Computed values

- HfO2 (P2_1/c), mode I cleavage on (001), baddeleyite structure, axes a < b < c, β = 100°, cut between atomic planes 0.21 Å apart, with O outermost on both sides: r²SCAN number of broken bonds per unit area 34.0 per nm², P-wave modulus perpendicular to the plane 283 GPa
- SnNi2P (Pnma), r2SCAN structure, axes b < c < a: LAK + Boltzmann transport with a constant relaxation time (remark: the same calculation in r2SCAN missed its lab check on Hall coefficients for a constant mean free path; so anisotropic that a polycrystal's value can lie far from the mean) weak-field ordinary Hall coefficient at 295 K with the magnetic field along the a axis 3.27 ×10⁻¹⁰ m³/C, weak-field ordinary Hall coefficient at 295 K with the magnetic field along the b axis 0.396 ×10⁻¹⁰ m³/C, ordinary weak-field Hall coefficient at 295 K with the field along the c axis (negative for electron-like carriers) 2.47 ×10⁻¹⁰ m³/C, 295 K ordinary Hall coeff. (low field, avg. over directions, − for electrons, + for holes) 2.05 ×10⁻¹⁰ m³/C
- CH2CHCH2(ads) → CH2CCH2(ads) + H(ads) on Si-terminated NiSi2(111): r2SCAN+rVV10//rev-vdW-DF2 (remark: the same calculation in rev-vdW-DF2 missed its lab check) Ea from the adsorbed reactant 1.21 eV
- gas-phase reaction S(NEtMe)2 → S(NHMe)(NEtMe) + C2H4: transition-state theory on r2SCAN-D4//PBE0-D3(BJ) (remark: not checked against measurements) log10(k∞/s⁻¹) at 200 °C -16.2, log10(k∞/s⁻¹) at 300 °C -11.1, log10(k∞/s⁻¹) at 400 °C -7.4
- aqueous half-reaction [Cu(C6H4NO2)(H2O)4]⁺ + e⁻ ⇌ [Cu(C6H4NO2)(H2O)] + 3 H2O, ligand, in any protonation state: picolinate: ωB97M-V/SMD//B3LYP-D4 with no outer waters and a literature proton hydration energy (remark: this method missed its lab check; the method's mean absolute error on like measurements is 0.49 V; a structure keeps a stray imaginary mode) standard reduction potential on the SHE scale 0.41 V
- NH2- and NH-covered beta-phase Si3N4(0001) (6.0 and 6.0 per nm², respectively), surface N atom (bonded to H and Si, and to Mo of the adsorbate; donating an H bond to N; level with the adsorbate-free surface's top heavy atom) beside the adsorbed product of the step N-H* + Mo(NtBu)2(NMe2)2 → N-Mo(NtBu)2(NMe2)* + HNMe2, coverage 0.67 per nm²: r2SCAN+rVV10 (remark: the product may have lower forms) N–H bond length 1.02 Å, N–Si bond length 1.73 Å, surface–adsorbate N–Mo bond length 1.97 Å, H-bond distance between its own H and the accepting N atom 2.08 Å
- a-InGaZnO4 (low density, 5.24 g/cc), Zn atom (bonded to 5 O at 1.96 to 2.27 Å), defect-free, quenched sample 1: LAK on r2SCAN geometries (remark: such values missed their lab check; a learned potential made the glass) electric quadrupole interaction constant C_Q(⁶⁷Zn) -11.0 MHz
- amorphous In-Ga-Zn oxide (In:Ga:Zn = 4:1:1), Zn atom (neighbours O at 1.91, 2.02, 2.16 and 2.16 Å; H at 1.73 Å; nearest metal In at 2.98 Å; 1.73 Å from the defect) at an O vacancy holding one H (charge -1; as H on metal; the missing O was bonded to 2 In, 1 Ga and 1 Zn; nearest metals Zn at 1.8 Å, In at 1.8 Å, Zn at 2.5 Å, In at 2.7 Å and In at 3.5 Å): LAK ΔSCF on r2SCAN geometries (remark: not checked against measurements; a learned potential made the glass; it may ionize in a larger cell; metals trap two of the electrons, and in HSE06 such forms are almost never as stable as charge +1; without the cell's charged background, about 0.2 eV higher per unit of positive charge) zinc 2p core-level binding energy minus its mean value in the film without defects 0.02 eV
- gaseous WOF4, 10 Pa in 100 Pa of N2: r2SCAN-D4//PBE0-D3(BJ) (remark: not checked against measurements) equilibrium monomer fraction at 100 °C (log10, fraction of formula units) 0.0, equilibrium monomer fraction at 200 °C (log10, fraction of formula units) 0.0, equilibrium monomer fraction at 300 °C (log10, fraction of formula units) 0.0, equilibrium monomer fraction at 400 °C (log10, fraction of formula units) 0.0
- bond scission in adsorbed C2H2 to give 2 CH* on Ir(111): r2SCAN+rVV10//rev-vdW-DF2 (remark: not checked against measurements) reaction energy E_rxn, non-interacting separate adsorbates -0.71 eV
- the gas-phase dissociative ionization e⁻ + IrO2Br2 → IrO2Br + Br⁺ + 2 e⁻: r2SCAN-D4//ωB97X-D3(BJ) (remark: not checked against measurements) reaction threshold energy from thermochemistry at 0 K 13.10 eV
- dissociation of adsorbed CH2NH2 into adsorbed CH2NH and an adsorbed H atom on Si-terminated PtSi(011) (axes b < a < c): optB88-vdW//rev-vdW-DF2 (remark: not checked against measurements) reaction energy E_rxn, non-interacting separate adsorbates -0.48 eV
- B2 PdCa, r2SCAN structure: HSE06 + Boltzmann transport with a constant mean free path (remark: the same calculation in r2SCAN missed its lab check) apparent charge-carrier density from the modulus of the mean Hall constant at 295 K 4.77 ×10²² cm⁻³, Hall-effect mobility at 295 K per nm of carrier mean free path 0.842 cm²/(V s)
- SiH2Cl2(ads) on bare α-phase MoO3(010), coverage 0.77 per nm², intact: r2SCAN+rVV10 (remark: at best metastable, as a reacted form is lower in r2SCAN+rVV10) energy cost of deforming the surface to its adsorbed geometry 0.01 eV, ΔE_def of the adsorbate 0.00 eV, interaction energy of the deformed adsorbate and surface -0.32 eV, nonlocal dispersion contribution to the adsorption energy -0.23 eV, ΔZPE of adsorption 0.02 eV, highest-frequency harmonic mode of the adsorbate 2286 cm⁻¹
- freestanding (111)-oriented ZrO2 thin film 5 cation layers thick, cut from the ferroelectric orthorhombic Pca2_1 phase, polar axis c, with 1 × (O added as a peroxide) on each face per 46 Å² cell: one-shot HSE06 on r2SCAN+rVV10 orbitals and geometries (remark: not checked against measurements; it may have no barrier to the lower form; only metastable; the k-mesh can miss a band edge) electron affinity χ of the positively poled surface, referenced to the bulk conduction band minimum 1.68 eV, electron affinity of the P− face measured from the bulk EC 3.54 eV
- interstitial Cu atom in fluorinated silicate glass (SiOF) containing 7% F, mean over cells' lowest sites: DD-PBE0 on r2SCAN geometries (remark: not checked against measurements; the glass is a bond-switching model) (2+/1+) charge transition level above the VBM 3.30 eV, (1+/0) charge transition level above the VBM 7.71 eV, (0/1−) charge transition level above the VBM 7.81 eV
- α-quartz SiO2, Fe_i defect, charge +2, spin 2, about C1 symmetry: r2SCAN on HSE06 geometries spin population summed over all Fe atoms 3.69 electrons, spin population summed over all O atoms 0.30 electrons, spin population summed over all Si atoms 0.01 electrons
- antipolar Pbca polymorph of Hf0.5Zr0.5O2 co-substituted with gallium (3.12% of metal sites) and scandium (3.12% of metal sites) and compensated by oxygen vacancies (1.56% of oxygen sites), stress-free, one quasi-random Hf15Zr15GaScO63 cell: LDA (remark: not checked against measurements) smallest of the three pseudocubic lattice parameters 4.964 Å, median of the three pseudocubic lattice parameters 5.018 Å, longest edge of the pseudocubic cell 5.180 Å
- Ir_2 on single-layer WS2, lowest flat-lying form: r2SCAN+rVV10 (remark: the flat form isn't level) smallest Ir-Ir separation within the cluster 2.47 Å, shortest bond length to surface S 2.14 Å, cluster net charge from Bader analysis 0.06 e, μ_spin(cluster), Hirshfeld 1.5 μ_B, cluster–support adhesion energy, E_adh (gas-phase cluster fixed in the adsorbed geometry as reference, positive for binding) 2.89 eV
- neutral Ne atom interacting with a neutral Ca atom in vacuum, lowest electronic state found, spin-unrestricted: scalar-relativistic r2SCAN difference between the numbers of majority- and minority-spin electrons at 0.125 Å 0.00, difference between the numbers of majority- and minority-spin electrons at 0.15 Å 0.00, difference between the numbers of majority- and minority-spin electrons at 0.2 Å 0.00, difference between the numbers of majority- and minority-spin electrons at 0.25 Å 0.00, difference between the numbers of majority- and minority-spin electrons at 0.3 Å 0.00, difference between the numbers of majority- and minority-spin electrons at 0.35 Å 0.00
- 3C-SiC (F-43m) with Ge on 1.56% of the C sites (7.6×10²⁰ cm⁻³), periodic array of neutral dopants, at the undoped r2SCAN lattice, no spin-orbit coupling: HSE06 on r2SCAN geometries (remark: not checked against measurements) shift of the conduction band minimum on doping, referenced to the host atomic cores -0.017 eV, unfolded weight at the conduction band edge Ec 99 %, projection of the CBM state onto Ge 1.3 %
- amorphous In-Ga mixed oxide with a molar In-to-Ga ratio of 1:5, H atom (of a hydroxyl; nearest O at 0.973 and 2.00 Å; its O has Ga at 1.88 Å (which has 4 O), In at 2.14 Å (6 O)) at interstitial H (charge +1; as a hydroxyl; nearest metals Ga at 2.4 Å, Ga at 2.6 Å, In at 2.7 Å, Ga at 2.9 Å and Ga at 3.6 Å): r²SCAN (remark: such values missed their lab check, which had only other elements; a learned potential made the glass) ²H NMR quadrupolar coupling parameter C_Q 0.269 MHz, electric field gradient asymmetry parameter 0.06
- Al-doped monoclinic Hf0.5Zr0.5O2 (P21/c) with Al on 18.8% of cation sites and charge-compensating vacancies on 4.69% of O sites, stress-free, one quasi-random Hf13Zr13Al6O61 cell: PBEsol (remark: not checked against measurements) smallest of the three pseudocubic lattice parameters 5.038 Å, median of the three pseudocubic lattice parameters 5.125 Å, longest edge of the pseudocubic cell 5.195 Å
- wurtzite ZnO (P6_3mc), Ge_Zn defect, charge +2, atom: O with 1 Ge at 1.79 Å and 3 Zn at 2.11 to 2.13 Å, 1.8 Å from the defect: PBEsol ΔSCF on r2SCAN geometries (remark: such values missed their lab check) ΔEB(O 1s) relative to the perfect crystal 1.91 eV